Simulation summary

Calculations on Ti3GaN(100) (space group P4/mbm, #127) (8.5 Å film) with r2SCAN yield a surface energy of 2.2 J/m². Calculations on TaMoFe4(10-10) (space group P-3m1, #164) (8.1 Å film) with r2SCAN (remark: doubtful: it includes the strain energy of another functional's geometry) yield a surface energy of 2.8 J/m². With LDA, we obtain for BeCN2(110) (space group I-42d, #122) (5.4 Å film) (remark: doubtful: it includes the strain energy of another functional's geometry) a surface energy of 0.6 J/m². With r2SCAN+SOC, we obtain for the (110) surface of Y4AuAl3 (space group P4/mmm) (12.6 Å film) (remark: doubtful: it includes the strain energy of another functional's geometry) a surface energy of 1.1 J/m². With LDA, we obtain for the (0001) surface of Mg4IrCu2 (space group R-3m) (21.1 Å film) (remark: doubtful: it includes the strain energy of another functional's geometry) a surface energy of 1.0 J/m². With SevenNet-0 (machine-learned potential), we obtain for SrZnOTe(11-20) (space group P63mc, #186) (8.3 Å film) a surface energy of 0.4 J/m². With HSE06, we obtain for SnGe4S2Te3(11-20) (space group R3m, #160) (8.1 Å film) (remark: doubtful: it includes the strain energy of another functional's geometry) a surface energy of 0.2 J/m². Calculations on La2OS2(010) (space group Cmc21, #36) (7.6 Å film) with PBEsol yield a surface energy of 0.8 J/m². With r2SCAN, we obtain for the (111) surface of YGa3 (space group Pm-3m) (9.7 Å film) a surface energy of 1.0 J/m². Calculations on the (100) surface of Nb2CuSi2 (space group Immm) (5.5 Å film) with r2SCAN+SOC yield a surface energy of 2.6 J/m². With PBEsol, we obtain for Zr3Co2PdAl3(10-10) (space group P-62m, #189) (18.0 Å film) a surface energy of 2.3 J/m². Calculations on CsNa2H2F(010) (space group Immm, #71) (11.5 Å film) with r2SCAN+rVV10 yield a surface energy of 0.3 J/m². Calculations on Sc2TiZn6(10-10) (space group P6/mmm, #191) (19.2 Å film) with HSE06 (remark: doubtful: it includes the strain energy of another functional's geometry) yield a surface energy of 1.5 J/m². With PET-OMat-S (machine-learned potential), we obtain for WMn2Si(110) (space group Fm-3m, #225) (8.1 Å film) a surface energy of 2.6 J/m². With LDA, we obtain for AuCu4(110) (space group I4/m, #87) (16.5 Å film) (remark: doubtful: it includes the strain energy of another functional's geometry) a surface energy of 2.3 J/m². Measurements on Cu0.8Au0.2 (alloy) find a mean surface energy of 1.16 J/m² (1123 K). Calculations on Ti4CN3(110) (space group P2/c, #13) (7.6 Å film) with r2SCAN yield a surface energy of 2.3 J/m².